Simulation summary

HSE06 gives Au on Si's site in 4H-SiC (space group P63mc) (4H polytype, charge 0, spin 3/2, on the hexagonal site of Si, about C3v symmetry, nucleus: Au with 4 C at 2.12 to 2.13 Å, part of the defect and with the most spin) (remark: transition-metal guests' couplings missed their lab check; the orbital term is left out, and may be large) an isotropic hyperfine parameter a for ¹⁹⁷Au of -76.0 MHz and a gold-197 anisotropic hf parameter b (A∥ = a + 2b) of -0.13 MHz.